Computed values

We ran r2SCAN on r2SCAN+rVV10 geometries on yttrium substituted on the hafnium site at the 180° domain wall on (010) in ferroelectric Pca2_1 Hf0.5Zr0.5O2 (with the tetragonal pattern kept and the polar layers in register, cations ordered in planes that alternate along c, at -2% biaxial strain across the polar axis, charge -1, defect at (0, 0, 0) of the non-polar parent's cell, one defect per 53 Å² of wall) (remark: not checked against measurements; the periodic cell distorts the wall's potential step; a lower state, in which the wall leaves or distant rows reverse, isn't counted; uncorrected for its images' field, which can attract the wall) and found that its binding energy of the defect to the domain wall, positive for attraction is 0.333 eV.
When the gas-phase reaction Sn(OiPr)4 → SnH(OiPr)3 + Me2CO is calculated with ωB97M-V//PBE0-D3(BJ) (remark: not checked against measurements), the ΔH_298K for the reaction is 81.4 kJ mol⁻¹, the ΔG (298 K, 1 bar) is 17 kJ mol⁻¹, the ΔG (500 K, 1 bar) is -29 kJ mol⁻¹ and the ΔG (700 K, 1 bar) is -74 kJ mol⁻¹.
When a pair made of a Hf atom occupying a Si lattice site and an O vacancy in α-quartz silicon dioxide (P3_221, no. 154) (charge -1, spin 1/2, about C1 symmetry, nucleus: O with 1 Si at 1.58 Å and 1 Hf at 1.97 Å, 1.97 Å from the atom with the most spin) is calculated with r2SCAN on HSE06 geometries (remark: a lower, rearranged state exists; in a test radical the isotropic part was over 25% off the all-electron value), the Fermi contact hyperfine coupling a_iso of ¹⁷O is -4.17 MHz and the ¹⁷O anisotropic hfi parameter (A∥ − a)/2 is -4.19 MHz.
We ran r2SCAN-D4//ωB97X-D3(BJ) on the gas-phase dissociative electron attachment e⁻ + GaCl3(py) → GaCl2(py)⁻ (as loosely held pieces) + Cl (py: pyridine) (remark: not checked against measurements) and found that its thermochemical onset at 0 K is 2.20 eV.
When wurtzite-type Al0.67Sc0.33N with yttrium substituted on 8.33% of the cation sites ((0001) layer biaxially strained by +1%, one Al28Sc16Y4N48 quasirandom cell, no configurational averaging) is calculated with HSE06 on r2SCAN+rVV10 geometries (remark: this method missed its lab check), the computed band gap (counting any defect levels) is 4.2 eV.
We ran DFT (r2SCAN) on a pair made of a P atom occupying a Si lattice site and a C vacancy in 3C-silicon carbide (energetically preferred configuration in each charge state) (remark: not checked against measurements) and found that its charge-state transition level (+/0) referenced to the VBM is 1.68 eV, its pressure coefficient of ε(+1/0) − EV is 0 meV/GPa and its pressure coefficient of EC − ε(+1/0) is -2 meV/GPa.
When an O atom (bonded to 2 In and 1 Ga; to 2 In, 1 Ga and 1 Zn without the defect; 3.98 Å from the defect) at interstitial H (charge +1; as a hydroxyl; nearest metals Zn at 2.5 Å, In at 2.6 Å, In at 2.9 Å, In at 3.1 Å and Ga at 3.2 Å) in amorphous In-Ga-Zn oxide (In:Ga:Zn = 4:2:3) is calculated with LAK on r2SCAN geometries (remark: such values missed their lab check; a learned potential made the glass), the C_Q (e²qQ/h) of ¹⁷O is 4.61 MHz.
We ran a collision-limit estimate on ωB97M-V//PBE0-D3(BJ) on the gas-phase reaction TiI3 → TiI2 + I (remark: not checked against measurements; unsure, as CCSD(T) disagrees) and found that its log10 k∞ (s⁻¹), upper bound, 200 °C is -11.1, its log10 k∞ (s⁻¹), upper bound, 300 °C is -6.3 and its log10 k∞ (s⁻¹), upper bound, 400 °C is -2.9.
When a Si atom (bonded to 3 C and Cl) of intact adsorbed SiMe3Cl on clean Si(100)-p(2×2) surface with asymmetric dimers (θ = 0.85 nm⁻²) is calculated with PBEsol ΔSCF on r2SCAN+rVV10 geometries (remark: its lab check passed, but had no case like this; at best metastable, as a reacted form is lower; less sure, as electrons probably drifted into a level that the hole pulls down), the Si 2p3/2 core-level binding energy (CLBE, from the surface's pre-adsorption vacuum level, aligned to one measured peak) is 106.82 eV and the Si 2p3/2 relative binding energy (substrate line set to zero) is 2.48 eV.
We ran ωB97X-D3(BJ) on the transition state for the gas-phase silylation reaction Al(CH3)2Cl + SiH2Cl2 → Al(SiHCl2)(CH3)Cl + CH4 (via the spin-singlet route) and found that its Al···C separation in the bond undergoing cleavage is 2.08 Å, its Mayer bond order (MBO) of the Al–C bond being broken is 0.71, its H···Si separation in the bond undergoing cleavage is 1.85 Å, its Mayer bond order (MBO) of the H–Si bond being broken is 0.39, its distance between the Al and Si atoms of the bond being made is 2.63 Å and its MBO(Al···Si) for the bond being formed is 0.39.
We ran RPBE//rev-vdW-DF2 on Al(CH3CH(CH2)CH3)3Cl adsorbed on Al-terminated θ-CuAl2(001) (remark: the same calculation in rev-vdW-DF2 missed its lab check) and found that its ΔE_form (ref. Al(s), CH4(g), HCl(g), H2(g)) is 8.45 eV.
When an O atom (bonded to 1 In, 1 Ga and 1 Zn; 3.41 Å from the defect) at an O vacancy (charge 0; the missing O was bonded to 1 In and 2 Zn; nearest metals In at 1.8 Å, Zn at 1.8 Å, Zn at 2.2 Å, Zn at 2.8 Å and In at 3.4 Å) in amorphous In-Ga-Zn oxide (In:Ga:Zn = 1:1:2) is calculated with HSE06 on r2SCAN geometries (remark: such values missed their lab check; a learned potential made the glass), the C_Q (e²qQ/h) of ¹⁷O is 3.82 MHz.
When (dimethylamino)trimethylsilane adsorbed on hydroxylated wurtzite ZnO(0001) (5.6 bridging OH/nm²) (A = 1.08 nm² per cell) is calculated with transition-state theory on ωB97M-V//r2SCAN+rVV10 (remark: not checked against measurements; includes a rearrangement of the surface; the polar slab has an unscreened field), the Arrhenius activation energy of molecular desorption at 250 °C is 0.87 eV, the log10 of the rate constant for non-dissociative desorption in s⁻¹ at 150 °C is 8.7, the log10 of the rate constant for non-dissociative desorption in s⁻¹ at 250 °C is 10.7, the log10 of the rate constant for non-dissociative desorption in s⁻¹ at 350 °C is 12.0 and the log10 of the rate constant for non-dissociative desorption in s⁻¹ at 450 °C is 12.9.
When MnP-type nickel monosilicide (Pnma, no. 62) ((011) surface orientation, [100] transport direction, no grain boundaries, purely diffuse surface scattering) is calculated with r2SCAN + a Boltzmann size-effect model (remark: not checked against measurements; its bulk resistivity comes from a calculation that missed its lab check), the electrical resistivity as a 5 nm thin film at 295 K is 15.9 μΩ cm, the electrical resistivity as a 10 nm thin film at 295 K is 12.6 μΩ cm and the electrical resistivity as a 20 nm thin film at 295 K is 10.7 μΩ cm.
We ran PBEsol on rescaled r2SCAN geometries on a freestanding 0.8 nm thick membrane with (100) surface orientation, made of Al (aluminum) (Fm-3m, no. 225) (thickness of 4 atomic planes) (remark: not checked against measurements) and found that its per-atom excess energy E_exc vs. bulk (0 K) is 0.277 eV per atom and its effective surface energy γ_eff at 0 K (excess energy per nominal area) is 1.10 J/m².
When an In atom (bonded to 5 O; to 6 O without the defect; 2.28 Å from the defect) at an O vacancy (charge +2; the missing O was bonded to 3 In; nearest metals In at 2.3 Å, In at 2.3 Å, In at 2.5 Å, In at 3.1 Å and In at 3.2 Å) in a-InGaZnO (In:Ga:Zn = 10:1:1) is calculated with HSE06 on r2SCAN geometries (remark: such values missed their lab check, which had only other elements; a learned potential made the glass), the ¹¹⁵In NQCC (C_Q) is 380 MHz.
We ran LAK on r2SCAN geometries on an O atom (bonded to 2 In and 2 Zn; 3.45 Å from the defect) at interstitial H (charge -1; as H on metal; nearest metals Zn at 1.7 Å, Zn at 1.8 Å, In at 2.1 Å, Zn at 3.1 Å and Zn at 3.7 Å) in a-InZnO (In:Zn = 1:2) (remark: such values missed their lab check; a learned potential made the glass; usually not the lowest form at this charge) and found that its C_Q (e²qQ/h) of ¹⁷O is -0.94 MHz.
When an O atom (neighbours Ga at 1.82 Å (which has 4 O), Ga at 1.85 Å (3 O), Zn at 2.03 Å (5 O); 3.08 Å from the defect) at an O vacancy (charge +1; the missing O was bonded to 1 In, 1 Ga and 1 Zn; nearest metals Ga at 1.9 Å, In at 2.1 Å, Zn at 2.2 Å, Ga at 3.6 Å and Ga at 3.7 Å) in melt-quenched amorphous InGaZnO4 (quench rate 3 K/ps) is calculated with LAK on r2SCAN geometries (remark: a learned potential made the glass; this form is never the stable one in HSE06), the s-orbital spin population in the atom's PAW sphere is 0.005 electrons and the p spin population ρp inside the atom's PAW sphere is 0.051 electrons.
When a slab model of the orthorhombic Pca21 Hf0.5Zr0.5O2 (011) surface (free-standing, 8 cation layers) (polar axis along c, alternating Hf/Zr layers, substitution of 2 Cl for one O, 1 per face per 37 Å² cell, face polarity labels taken from the as-cut slab) is calculated with LDA on r2SCAN+rVV10 geometries (remark: not checked against measurements), the E_rel of the parent crystal (reference: bulk monoclinic P21/c) is 43.3 meV per cation.
We ran DFT (r2SCAN) on Ag at the Σ13 (431)[-111] symmetric tilt grain boundary in fcc Cu (one solute atom per 0.98 nm²) (remark: this method missed its lab check) and found that its impurity segregation energy from substitutional solution in bulk copper, energetically most favourable site (negative if bound) is -0.64 eV.
We ran hybrid DFT (HSE06) on a Rh atom occupying a Si lattice site in beta-silicon nitride (N↑ − N↓ equivalent to 0 μB at q = +1 and 1 μB at q = 0) (remark: such barriers missed their lab check, and real ones can be far lower) and found that its classical barrier for hole capture at charge state 0 (configuration-coordinate diagram) is 0.08 eV and its Marcus barrier for hole capture in charge state 0 is 0.06 eV.
When the gas-phase dissociative electron attachment e⁻ + Ag(dmae) → Ag⁻ + dmae (dmae: 2-dimethylaminoethoxo) is calculated with ωB97M-V//ωB97X-D3(BJ) (remark: not checked against measurements), the thermochemical onset at 0 K is 1.19 eV.
We ran PBEsol on HSE06 geometries on a vacancy of O in HfSiO4 (I41/amd) (charge -1, spin 1/2, about Cs symmetry, nucleus: Si with 4 O at 1.59 to 1.64 Å, 3.16 Å from the atom with the most spin) (remark: this charge is never the stable one) and found that its spin-up minus spin-down electron count in the atom's Voronoi cell is 0.009 electrons.
When gaseous Ni(CO)3(PMe3) (name: tricarbonyl(trimethylphosphine)nickel) is calculated with ωB97M-V//ωB97X-D3(BJ), the E(cation//cation) − E(cation//neutral) is -0.52 eV.
When the pre-reaction complex of the gas-phase insertion Ta(CH3)3Cl2 + SiH2 → Ta(SiH2Cl)(CH3)3Cl (spin multiplicity 1) is calculated with ωB97X-D3(BJ), the S_rel (298 K, 1 bar, separated reactants as zero) is -163.3 J/(mol K), the additional inter-reactant Ta–H bond distance is 1.99 Å, the Mayer bond order of the additional Ta–H bond between the two reactants is 0.34 and the net charge of the first reactant fragment from Hirshfeld population analysis is 0.10 e.
When wurtzite GaN alloyed with Ca and Ge at 8.33% and 8.33% of the cation sites, respectively (zero pressure, one Ga40Ca4Ge4N48 SQS) is calculated with r2SCAN+rVV10, the ECN(N) is 3.8 and the average length of bonds to N is 1.947 Å.
We ran PBEsol on r2SCAN+rVV10 geometries on a free-standing (001) slab of monoclinic (P21/c) ZrO2 with 6 cation layers (2 HF(ads) per side per cell, cell area 27 Å²) (remark: not checked against measurements) and found that its surface energy γ (mean of both faces, relative to the crystal and free HF at 0 K) is -0.7 J/m², its E − E_ref (ref.: bulk monoclinic P21/c with isolated HF at 0 K) is -183.7 meV per cation and its adsorption energy per HF relative to the bare film (negative if favorable) is -1.847 eV.
We ran ωB97M-V/SMD//B3LYP-D4 on the breaking of the silicon-silicon bond in Si(OH)3-SiH3 (a molecular model of silicon) by the F⁻ ion in water (with 2 extra explicit water molecules and 1 M etchant, via an associative route) (remark: this method missed its lab check) and found that its Gibbs free energy of the reactant complex relative to the separated reactants at 25 °C is 0.0 kJ mol⁻¹, its relative Gibbs energy of TS1 (Si-F formation, 25 °C, separated reactants taken as zero) is 24.4 kJ mol⁻¹, its free-energy difference at 25 °C (first intermediate, an adduct, minus separated reactants) is 9.9 kJ mol⁻¹, its Gibbs free energy of TS2 (Si–Si bond cleavage) relative to the separated reactants at 25 °C is 35.0 kJ mol⁻¹, its relative free energy of the bond-cleaved second intermediate bearing a new group on its center (25 °C, sum of isolated reactants set to zero) is 4.7 kJ mol⁻¹ and its ΔG‡ for H transfer via TS3 measured from the separated reactants at 25 °C is 7.3 kJ mol⁻¹.
We ran B2GP-PLYP-D3(BJ)//ωB97X-D3(BJ) on the gas-phase dissociative ionization e⁻ + HfCp2H2 → HfCpH2⁺ + Cp + 2 e⁻ (remark: not checked against measurements) and found that its thermochemical onset at 0 K is 11.41 eV.
When gaseous Hdmap (Hdmap: 1-dimethylamino-2-propanol) is calculated with PBE0-D3(BJ), the C-N internuclear distance is 1.45 Å.
When Pt(MeCp)(CH3) adsorbed on Pt(111) is calculated with rev-vdW-DF2, the shortest Pt-Pt bond length at the adsorbate/surface interface is 2.52 Å, the minimum adsorbate–surface C–Pt distance is 2.10 Å, the platinum–carbon bond length in the adsorbate is 2.04 Å and the longest carbon-carbon bond length in the adsorbate is 1.51 Å.
When fluorinated rutile SnO2(110) (4.7 terminal F/nm², 4.7 bridging F/nm²) after replacement of 0.8 O/nm² with 2 F each (surface area of 1.29 nm² per cell) is calculated with rev-vdW-DF2//r2SCAN+rVV10 (remark: a rebuilt layer, which a real surface needn't reach; sensitive to the slab's thickness), the shift of the vacuum level from the unmodified surface, relative to the potential deep in the slab is -0.28 eV.